DFT results

Calculations on the reaction Zr-O + CH3OH → Zr-OCH3 + H-O of one molecule with one Zr-O bond in amorphous ZrO2 (at one 2.18 Å bond picked for a low product, with the attacked Zr bonded to 6 O, and the leaving O to 4 Zr at angles of 100°, 103° and 106° to the bond) with r²SCAN+rVV10 (remark: not checked against measurements; a learned potential made the glass; other bonds change too; the search is unsure in glasses with a metal) yield a relative energy ΔE of the reactant complex (free gas + empty glass = 0) of 0.26 eV.
Calculations on a Si atom (in Cl2HSi; bonded to H and 2 Cl, and to O of the surface) of reacted SiHCl3 (split into Cl2HSi (on O) and Cl (on Zn)) on hydroxylated wz-ZnO(0001) (5.6 μ-OH nm⁻²) (θ = 0.92 nm⁻²) with HSE06 ΔSCF on r²SCAN+rVV10 geometries (remark: its lab check passed, but had no case like this; the slab has an unscreened polarization field; the slab's own field lowers the top's lines by roughly 0.2 eV against the substrate's; other products may be lower) yield an E_B(Si 2p3/2) (adsorbate-free surface E_vac = 0, calibrated to one experimental line) of 105.84 eV.
Calculations on Al-doped InP (F-43m, 6.1×10²⁰ cm⁻³, 3.12% of In sites substituted) (periodically arranged neutral impurities, cell dimensions from r2SCAN+rVV10 for the undoped crystal, no spin-orbit interaction) with LAK on r²SCAN geometries (remark: the same calculation in HSE06 missed its lab check) yield a calculated doping-induced change in the separation of the host-like conduction and valence band edges of 0.025 eV.
Calculations on zinc blende GaN with Ca on 33.3% of the cation sites and Nb on 16.7% of the cation sites (stress-free, one quasi-random Ga24Ca16Nb8N48 cell) with LDA (remark: not checked against measurements) yield an a-axis length of 4.744 angstrom.
With r²SCAN+rVV10 on r²SCAN geometries, we obtain for interstitial Ti in amorphous In2O3 (midgap Fermi level) (remark: not checked against measurements; a learned potential made the glass; the cell was lower at charge +3, which isn't counted) an energetically favoured charge state of 4 e.
With LDA on r²SCAN+rVV10 geometries, we obtain for the short-circuited NbN(111)/Pca2_1-HfO2(001)/NbN(111) heterostructure with each electrode terminated by its Nb plane (d = 8 cation planes, B1-phase NbN strained to be commensurate with the film, one domain, abrupt junctions, P referred to the cubic fluorite parent phase) (remark: the same calculation in r2SCAN+rVV10 missed its lab check; includes any change in the interface's bonding) a Δφ_Bn on switching P from pointing toward the electrode to pointing away from it of -0.81 eV.
Calculations on Co substitutional at the Zr site of freestanding single-layer 1T-ZrSe2 with HSE (remark: such sites, shapes and spins missed their lab check) yield a M_tot (spin only, q = 0) of 3 μ_B, a shortest Co–Se interatomic distance at charge 0 of 2.49 angstrom, a Bader charge of the Co atom in charge state 0 of 0.87 e, a M_tot (spin only, q = -1) of 2 μ_B, a shortest Co–Se interatomic distance at charge -1 of 2.51 angstrom and a Bader charge of the Co atom in charge state -1 of 0.88 e.
Calculations on the reaction Rh(CH2CHCH2)(CO)2* → Rh(CH2CHCH)(CO)2* + H* on Al/Rh-terminated RhAl(110) precovered with 7.9 H per nm² (1.01 nm² cell) with harmonic transition-state theory on optB88-vdW//rev-vdW-DF2 (remark: the same calculation in rev-vdW-DF2 missed its lab check on clean surfaces' barriers; may be too fast, as any rise to the separated fragments isn't counted) yield a decadic logarithm of the forward rate coefficient in s⁻¹ at 200 °C of -4.4, a decadic logarithm of the forward rate coefficient in s⁻¹ at 300 °C of -1.3, a decadic logarithm of the forward rate coefficient in s⁻¹ at 400 °C of 0.9 and a log10(s_r) at 300 °C, with s_r the reactive sticking coefficient without blocking by the layer of -1.1.
With DD-PBE0 on HSE06 geometries, we obtain for F on O's site next to Nb on Hf's site in monoclinic HfO2 [P21/c] (charge +1, spin 1/2, on the O site with 3 Hf at a mean 2.08 Å, about C1 symmetry, nucleus: Hf with 7 O at 2.04 to 2.28 Å, 3.47 Å from the atom with the most spin) a ∫(ρ↑ − ρ↓) dV over the atom's Voronoi cell of 0.003 electrons.
With rev-vdW-DF2//r²SCAN+rVV10, we obtain for the reaction O-H* + GeCl4 + pyridine → O-GeCl3* + pyridine·HCl (first ligand exchange) on hydroxylated α-cristobalite SiO2(101) (single silanols, 4.9 OH/nm²) (cell area 1.63 nm²) (remark: r2SCAN+rVV10 missed its lab check on barriers) an activation energy E_a measured from the adsorbed state of 0.49 eV, an E(TS) − E(separated reactants) of -0.82 eV, a reverse barrier, transition-state energy minus that of an intermediate of 0.79 eV and an overall barrier E_b (biggest climb from any state to a downstream state, up to and including desorption) of 1.36 eV.
With r²SCAN on HSE06 geometries, we obtain for the V_{O}-La_{Zr} associate in zircon-type ZrSiO4 (charge 0, spin 1/2, about Cs symmetry, nucleus: Zr with 8 O at 2.10 to 2.28 Å, 3.64 Å from the atom with the most spin) (remark: this charge is never the stable one; the isotropic part lacks core polarization; in a test radical the isotropic part was over 25% off the all-electron value) an anisotropic component (A∥ − A_iso)/2 of the ⁹¹Zr hyperfine tensor of -2.36 MHz.
Calculations on Be on Ga's site next to Cl on O's site in beta-Ga2O3 [C2/m] (charge +1, spin 1/2, on the Ga site with 4 O at a mean 1.84 Å and the O site with 3 Ga at a mean 1.91 Å, about C1 symmetry, nucleus: Be with 3 O at 1.57 to 1.68 Å and 1 Cl at 2.15 Å, part of the defect, 1.68 Å from the atom with the most spin) with HSE yield an isotropic hyperfine coupling constant for ⁹Be of 2.97 MHz, a ⁹Be anisotropic hyperfine parameter b (A∥ = a + 2b) of -1.13 MHz, a ⁹Be quadrupole coupling constant of 1.44 MHz, a η_Q of 0.78, a ∫(ρ↑ − ρ↓) dV over the atom's Voronoi cell of -0.007 electrons and a N_s↑ − N_s↓ in the atom's PAW sphere of -0.002 electrons.
With HISS, we obtain for O_i in a-In-Ga-Zn-O (In:Ga:Zn = 2:1:1) (site whose relaxed geometry at charge 0 is a peroxide anion, neighbors In at 2.12 and 2.22 Å for one O, Zn at 2.01 Å and In at 2.16 Å for its partner, E_F at the bottom of the conduction band, ½O2 as reference) (remark: a learned potential made the glass; not checked against measurements, and a related check on crystals missed; one site in one model) an energy required to form the defect in charge state -2 of -1.12 eV.
With r²SCAN+rVV10, we obtain for the reaction Mn(OH)* + Cl* → Mn vacancy + MnCl(OH)(g) at a top Mn atom (originally bonded to 5 Cl) on MnCl2(10-14) facet (1.58 nm² supercell) (remark: not checked against measurements) a desorption energy (E_des) of the etch product of 3.35 eV.
With HSE, we obtain for the V_{O}-Zr_{La} associate in A-type lanthanum oxide (charge -2, spin 3/2, on the O site with 4 La at a mean 2.39 Å, about C3v symmetry, nucleus: Zr with 3 O at 2.06 Å, part of the defect, 3.42 Å from the atom with the most spin) (remark: hardly checked against measurements for such a metal; the isotropic part is numerically unsure by about 3 MHz; the isotropic part lacks core polarization) a ⁹¹Zr principal hyperfine coupling constant of smallest magnitude of 51.6 MHz, an intermediate-magnitude principal value of the ⁹¹Zr hyperfine tensor of 56.7 MHz and a largest-magnitude principal value of the ⁹¹Zr hyperfine tensor of 56.7 MHz.
With PBEsol ΔSCF on r²SCAN+rVV10 geometries, we obtain for a Cl atom (bonded to 3 Ta of the surface; one of 2 alike) of the adsorbed product of the step SiH2Cl* → SiH2* + Cl* (earlier: SiH2Cl2 dissociates at its bond to Cl) on pristine Ta(110) (θ = 0.81 nm⁻²) (remark: not checked against measurements; the product may have lower forms) a Cl 2p3/2 BE shift (after adding the work function of the surface without adsorbates, reference: Cl attached to Si in SiH2Cl2 vapor) of -1.83 eV.